DFT results

interstitial O in loosely packed, low-density amorphous InGaZnO4 (5.24 g/cm³) (at a site where it rests at charge 0 as a peroxide ion, with O bonded to Ga at 1.93 Å, In at 2.14 Å, and O bonded to In at 2.24 Å, Zn at 2.31 Å, In at 2.31 Å) was studied in HSE06 (relaxed in HSE06) (remark: a learned potential made the glass; not checked against measurements, and a related check on crystals missed; one site in one model), where its effective electron–electron correlation energy U equals -0.53 eV.